Calculated properties

Calculations on Cs$_{2}$CdPbBr$_{6}$ in P4/mmm, #123 (biaxially strained by +3% in the (100) plane, cell otherwise fixed) with DFT-r2SCAN yield a calculated smallest direct gap of 2.498 eV.